First-principles data

Within r²SCAN fit to orders, CrRuP (Pnma) (transition: Néel) is found to have a mean-field Néel temperature T_N from energy mapping of 1298 K, a Curie-Weiss temperature from energy mapping of -1028 K, a magnon band width W_mag (fit to spin configurations) of 265 meV and a spin-wave speed c from a spin model fitted to the energies of magnetic orderings of 102.9 km/s.
Within r²SCAN fit to orders, mean field, Mn2SnS4 (Cmmm) (transition: Néel) is found to have a mean-field Néel temperature T_N from energy mapping of 304 K.